Calculated properties

HfO2, tetragonal, S.G. P42/nmc, 9.38% of cation sites occupied by Si, zero pressure, one Hf29Si3O64 SQS by r2SCAN+rVV10 (remark: the tetragonal cell is distorted, and is tetragonal only on average) => mean Bader charge of Si 3.31 e, mean Bader charge of Hf 2.74 e, mean Bader charge of O -1.40 e
monoclinic (P21/c) ZrO2 with Si on 6.25% of the cation sites, clamped to the polar phase's (111) plane at +1% biaxial strain, in its own lowest orientation, one quasi-random Zr30Si2O64 cell by r2SCAN+rVV10 (remark: the monoclinic phase is strongly distorted) => mean Bader charge of Si 3.29 e, mean Bader charge of Zr 2.69 e, mean Bader charge of O -1.37 e
m-phase Hf0.5Zr0.5O2 (P21/c) with a silicon content of 6.25% of all cations, +1% biaxial strain relative to the polar phase's (111) plane, lowest-energy orientation for this phase, one Hf15Zr15Si2O64 SQS cell by r2SCAN+rVV10 (remark: the monoclinic phase is strongly distorted) => mean Bader charge of Si 3.30 e, mean Bader charge of Hf 2.73 e, mean Bader charge of Zr 2.69 e, mean Bader charge of O -1.38 e
m-phase HfO2 (P21/c) with a silicon content of 6.25% of all cations, -3% biaxial strain relative to the polar phase's (001) plane, lowest-energy orientation for this phase, one Hf30Si2O64 SQS cell by r2SCAN+rVV10 => mean Bader charge of Si 3.30 e, mean Bader charge of Hf 2.71 e, mean Bader charge of O -1.37 e
m-phase ZrO2 (P21/c) with a silicon content of 6.25% of all cations, zero pressure, one Zr30Si2O64 SQS by r2SCAN+rVV10 => mean Bader charge of Si 3.29 e, mean Bader charge of Zr 2.68 e, mean Bader charge of O -1.36 e
tetragonal (P42/nmc) ZrO2 doped with Si on 3.12% of the cation sites, plus uncompensated vacancies on 1.56% of the O sites, zero pressure, one Zr31SiO63 SQS by r2SCAN+rVV10 => mean Bader charge of Si 3.30 e, mean Bader charge of Zr 2.66 e, mean Bader charge of O -1.36 e